DFT results

Compound	Space group	Case	Method	Result
WSi2	C222, no. 21	temperature: 600, bands: hse06, doping: 20	Boltzmann transport at a constant relaxation time (r2SCAN's bands fitted to HSE06's, with spin-orbit coupling)	S (n-type, 10²⁰ cm⁻³, 600 K, constant τ) -81 μV K⁻¹; electron m*_cond at n = 10²⁰ cm⁻³ and 600 K 0.31 m0; complexity factor Nv*K* at an electron doping level of 10²⁰ cm⁻³ and T = 600 K 3.2; Seebeck coefficient at 600 K and a hole concentration of 10²⁰ cm⁻³ in the constant relaxation time approximation 0.0 μV K⁻¹; transport effective mass of holes for p = 10²⁰ cm⁻³ at 600 K 0.57 m0; complexity factor (p-type, 10²⁰ carriers/cm³, 600 K) 1.1
HfTeS	C2/m, no. 12	temperature: 600, bands: hse06, doping: 20	Boltzmann transport at a constant relaxation time (r2SCAN's bands fitted to HSE06's, with spin-orbit coupling)	S (n-type, 10²⁰ cm⁻³, 600 K, constant τ) -66 μV K⁻¹; electron m*_cond at n = 10²⁰ cm⁻³ and 600 K 0.51 m0; complexity factor Nv*K* at an electron doping level of 10²⁰ cm⁻³ and T = 600 K 6.1; doping-optimized n-type power factor at 600 K for a 10 fs scattering time 31.8 μW/(cm K²); doping-optimised n-type power factor along the most favourable axis at 600 K for a 10 fs scattering time 58.0 μW/(cm K²); best-to-worst-axis S²σ ratio at 600 K, at the electron concentration that maximises the best-axis S²σ 16.8